Task: estimate the HSE06 on r²SCAN geometries result for a Zn atom (bonded to 4 O; 2.43 Å from the defect) at interstitial H (charge -1; as a hydroxyl; nearest metals Zn at 2.2 Å, Zn at 2.4 Å, Zn at 2.4 Å, Zn at 2.4 Å and Zn at 2.8 Å) in non-crystalline Ga-Zn oxide of metal composition Ga:Zn = 1:5 (remark: such values missed their lab check; a learned potential made the glass; it may ionize in a larger cell; metals trap two of the electrons, and in HSE06 such forms are almost never as stable as charge +1; includes a lasting rearrangement of the glass).
Answer: quadrupole coupling C_Q of ⁶⁷Zn -18.2 MHz

Task: estimate the r²SCAN+rVV10 result for Pca2₁ Hf0.5Zr0.5O2 with 6.25% Lu on cation sites, compensated by vacancies on 1.56% of O sites ((001) thin film, in-plane biaxial strain 0%, one Hf15Zr15Lu2O63 quasirandom supercell, homogeneous ferroelectric switching with the path passing through the tetragonal polymorph).
Answer: mean travel of the anions relative to the cations 0.539 Å and effective charge of an anion over its travel -1.96 e

Q: What does rev-vdW-DF2 give for the band of the C-H stretch of CH3 bonded to Si (the higher in wavenumber of 2 such; one mode per cell) at the reacting site after the step SiMe3* → SiMe2* + Me* (earlier: SiMe3(NMe2) dissociates at its bond to NMe2) on pristine Ru(0001) (lateral cell size 1.0 nm²) (remark: not checked against measurements; the product may have lower forms)?
A: The infrared intensity (per cell, field normal to the surface) is 2.9 km/mol.

Task: estimate the harmonic transition-state theory on optB88-vdW//rev-vdW-DF2 result for the reaction HI* → H* + I* on Ir(111) precovered with 1.9 hfac per nm² (1.61 nm² cell, hfac: hexafluoroacetylacetonate) (remark: the same calculation in rev-vdW-DF2 missed its lab check on clean surfaces' barriers; any barrier to entering the layer is left out; the saddle is mainly another motion than the bond's breaking).
Answer: log10 of the reaction probability per collision from the gas (300 °C, if the layer doesn't block it) 0.0

Task: estimate the optB88-vdW//rev-vdW-DF2 result for Sc(Me-amd)Cp2 adsorbed on Al/Sc-terminated Al3Sc(111) precovered with 2.0 Me-amd per nm² (2.03 nm² cell, Me-amd: N,N'-dimethylacetamidinate) (remark: the same calculation in rev-vdW-DF2 missed its lab check on clean surfaces; it binds differently on the clean surface).
Answer: change in adsorption energy from the clean surface (positive if weaker) 0.21 eV

Q: What does rev-vdW-DF2//r²SCAN+rVV10 give for the reaction N2H4 → NHNH2* + H* (dissociative adsorption) on bare Ge(100) with asymmetric dimers in a p(2×2) arrangement (1.28 nm² slab cell) (remark: not checked against measurements)?
A: The adsorption energy before reaction (negative if bound) is -1.17 eV, the reaction energy (from the separated reactants to the product) is -0.69 eV and the reaction energy (from the separated reactants to the product, at the best site found) is -1.03 eV.

Task: estimate the HSE06 on r²SCAN geometries result for an O atom (bonded to 1 In and 2 Ga; to 2 In and 2 Ga without the defect; 2.60 Å from the defect) at an O vacancy holding two H (charge +2; as one H on metal and a hydroxyl; the missing O was bonded to 1 In, 2 Ga and 1 Zn; nearest metals Ga at 1.7 Å, Zn at 2.0 Å, In at 2.2 Å, Ga at 2.9 Å and In at 3.8 Å) in amorphous In-Ga-Zn oxide (In:Ga:Zn = 2:1:1) (remark: such values missed their lab check; a learned potential made the glass).
Answer: quadrupole coupling C_Q of ¹⁷O -4.50 MHz

Task: estimate the HSE06 ΔSCF result for a Ge atom (bonded to 1 Si at 2.41 Å and 2 Ge at 2.45 to 2.52 Å; 2.1 Å from the defect's centre; 6.2 Å into the Si0.5Ge0.5 from the interface) at a Si vacancy (charge -1; spin moment 1 μB; 4.9 Å into the Si0.5Ge0.5 from the interface) in a stack of fully strained Si0.5Ge0.5 on Si(001) (remark: atoms' shifts narrowly missed their lab check; one small model of the interface; the mean of any spin-split line).
Answer: core-level Ge 2p binding-energy shift (relative to the same atom without the defect) -0.74 eV

Q: What does rev-vdW-DF2//r²SCAN+rVV10 give for SiMe3(NMe2) adsorbed on bare rutile GeO2(110) (coverage 0.93 per nm², reacted: split into SiC3H9 (on O) and C2H6N (on Ge), 1 Si-N bond opened) (remark: not checked against measurements; depends on the slab's thickness; other products may be lower)?
A: The reactive adsorption energy from the gas (negative if exothermic) is -1.98 eV.

Task: estimate the DFT (r2SCAN) result for a Zn atom (bonded to 4 O at 1.94 to 1.99 Å) in non-crystalline In-Zn oxide of metal composition In:Zn = 2:1 (defect-free, melt-quenched sample 3) (remark: such values missed their lab check; a learned potential made the glass).
Answer: quadrupole coupling C_Q of ⁶⁷Zn -8.7 MHz and field-gradient asymmetry η 0.59

Q: What does r²SCAN on HSE06 geometries give for tungsten on the zirconium site in monoclinic zirconium(IV) oxide (charge +1, spin 1/2, about C1 symmetry, nucleus: O with 1 W at 1.95 Å and 2 Zr at 2.13 to 2.24 Å, 1.95 Å from the atom with the most spin) (remark: in a test radical the isotropic part was over 25% off the all-electron value)?
A: The isotropic ¹⁷O hyperfine coupling a is -2.47 MHz and the axial ¹⁷O hyperfine coupling b (A∥ = a + 2b) is -4.89 MHz.

Task: estimate the HSE06 ΔSCF on r²SCAN+rVV10 geometries result for a surface O atom (bonded to 2 Hf, and to C of the adsorbate; level with the adsorbate-free surface's top heavy atom) beside intact adsorbed EtCOOH on bare monoclinic HfO2(-111) (coverage 0.76 per nm²) (remark: its lab check passed, but had no case like this; at best metastable, as a reacted form is lower; a bond of the surface opens).
Answer: core-level O 1s binding energy (from the vacuum level of the adsorbate-free surface, calibrated to one measured line) 536.79 eV and core-level O 1s binding-energy shift (relative to the substrate's own line) 1.30 eV